## mercury titanate (HgTiO3) (R3c, #161)
r²SCAN, of the electrons alone, at long wavelengths results
refractive index anisotropy (Δn): 0.226
refractive index: 2.640